Calculated properties

* film of Heusler Co2MnSn(111) on fcc Al(111): r²SCAN+rVV10 work of separation 4.40 J/m², closest atomic contact across the interface 2.27 Å, contact potential difference 0.0247 eV
* film of hexagonal AuSn(10-10) on hexagonal WC(10-10): r²SCAN+rVV10 work of separation 1.92 J/m², closest atomic contact across the interface 2.12 Å, contact potential difference -1.08 eV
* film of cubic YH2(110) on orthorhombic Ni2Ge(100), lattice match 3: r²SCAN+rVV10 work of separation 2.42 J/m², closest atomic contact across the interface 1.57 Å, contact potential difference -3.00 eV
* film of CsCl-type NdHg(110) on cubic FeSi(110): r²SCAN+rVV10 (remark: this method failed a lab check: work of separation) work of separation 2.80 J/m²
* Pm-3m ErMg(100) on I-42m Cu2ZnGeS4(001): r²SCAN+rVV10 closest atomic contact across the interface 2.43 Å, interface dipole potential -1.78 eV
* cubic BaF2(111)/rhombohedral Sb2Te3(0001) interface: r²SCAN+rVV10 with HSE06 band edges valence band discontinuity ΔE_v (positive if higher in BaF2) -4.24 eV, conduction band discontinuity ΔE_c (positive if higher in BaF2) 4.38 eV
* film of SiC(100) [F-43m] on cubic SrSe(100): r²SCAN+rVV10 work of separation 1.63 J/m², closest atomic contact across the interface 2.29 Å, interface dipole potential 2.60 eV
* film of β-BeO2H2(001) on cubic NaCl(100): r²SCAN+rVV10 work of separation 0.249 J/m², closest atomic contact across the interface 2.04 Å, interface dipole potential 0.0228 eV
* MgPd/a-ZrO2 gate stack: r²SCAN (remark: a learned potential made the glass) Φ_m,vac (separated metal slab) 3.54 eV, unrelaxed interfacial separation energy per unit area 1.92 J/m²
* film of rock-salt ErAs(100) on cubic ZrOS(100): r²SCAN+rVV10 closest atomic contact across the interface 2.20 Å, interface dipole potential -0.800 eV
* film of cubic TiN(100) on monoclinic NdCuS2(110): r²SCAN+rVV10 closest atomic contact across the interface 2.47 Å, interface dipole potential -0.283 eV
* FeCo4Ni7 (P-1): r²SCAN site magnetic moment (max.) 3.06 μ_B, magnetisation μ_0M 1.39 T, magnitude of the spin polarisation P at the Fermi energy 66 %, energy of the lowest non-ferromagnetic order relative to the ferromagnetic state 78 meV per magnetic atom